We ran GW (G₀W₀@HSE06) on Mg2PbSiP4 (space group I-4, #82) and found that its calculated band gap Eg is 1.87 eV.

We ran r2SCAN on Y4AgAl3(110) (space group P4/mmm, #123) (12.6 Å film) and found that its calculated band gap Eg is 0.00 eV.

We ran r2SCAN on ordered Ba0.75Sr0.25MgAg (space group Amm2, #38) and found that its calculated band gap Eg is 0.00 eV.

When HfPdCuSi2(100) (space group I-4m2, #119) (3.8 Å film) is calculated with v2-sregTM, the calculated band gap Eg is 0.00 eV.

When a (10-11)-oriented film of YSi2 (about 8 Å thick, with Sn for the outermost Si) is calculated with HISS, the calculated band gap Eg is 0.00 eV.

We ran HISS+SOC on LaAgO(100) (space group P4/nmm, #129) (10.0 Å film) and found that its calculated band gap Eg is 0.16 eV.

We ran PBEsol on YSc2Cu(110) (space group Cmcm, #63) (8.5 Å film) and found that its calculated band gap Eg is 0.00 eV.

We ran HSE06 on SbScO3 (space group R3m, #160) and found that its calculated band gap Eg is 4.70 eV.

We ran HISS on the (001) surface of BaAgSn (space group P213) (7.3 Å film) and found that its calculated band gap Eg is 0.35 eV.

We ran HSE06 on the (101) surface of Ba3Ti2O6 (space group I4/mmm) (7.8 Å film) and found that its calculated band gap Eg is 0.00 eV.

When BeZnCd8S4Te6 (space group Pm, #6) is calculated with HLE17, the calculated band gap Eg is 0.98 eV.

We ran HSE06 on SrPdNiAl5(010) (space group Imm2, #44) (10.8 Å film) and found that its calculated band gap Eg is 0.00 eV.